Simulation summary

crystal; space group; case; theory; remark; result
Sr4Ir0.25Pd0.75O6; R-3c, No. 167; random solid solution; DFT-r2SCAN; -; mean sizes of spin moments in atomic spheres (Ir) 0.47 μB
monoclinic HfO2; P21/c; vacancy of O next to interstitial H; PBE0; the atom fills the vacancy; binding energy (positive if they attract) (v_O(0) + H_i(+1) → v_O–H_i(+1)) 2.89 eV
monoclinic Y2O3; C2/m, No. 12; point defect F_{O}, site 4i at 0.03 0 0.66; r2SCAN with HSE06 band edges; -; "zero phonon line (hole capture at charge 0) 5.25 eV; relaxation energy (hole capture at charge 0) 0.86 eV; mean phonon energy (hole capture at charge 0) 58 meV; lower bound on the Huang Rhys factor (hole capture at charge 0) 14.8; classical barrier to nonradiative capture (hole capture at charge 0) 5.59 eV; emission peak if radiative (hole capture at charge 0) 4.39 eV"
Sr3In11; Immm, No. 71; (100) face, outermost layer Sr3In11, subsurface Sr3In11; DFT-r2SCAN; -; surface energy 0.55 J/m²
Fe3Ir8; C2/m; (31-2) surface, ending in Fe3Ir8 over Fe3Ir8; DFT-r2SCAN; -; work function 5.25 eV
Ho2CdGe2; P4/mbm, No. 127; (110) face, outermost layer Ge, subsurface Ho2Ge2; DFT-r2SCAN; -; work function 4.38 eV
YCrO3; Pnma; (100) surface, ending in 2 O over Y, from the bulk band edges; r2SCAN+U; -; ionization potential 5.58 eV
YBiO3; Pnma, No. 62; (010) face, outermost layer half a layer of BiO, subsurface O, from the bulk band edges; DFT-HSE06; -; electron affinity 1.31 eV